Computed values

Within r²SCAN ΔSCF, an In atom (neighbours O at 1.99, 2.03, 2.07 and 2.14 Å; nearest metal Ga at 2.89 Å) in InGaZnO₄ (amorphous, low density, 4.75 g/cm³) (defect-free quenched configuration #7) (remark: not checked against measurements; a learned potential made the glass) is found to have a core-level In 3d binding-energy shift (relative to its element's mean in the defect-free film) of 0.37 eV.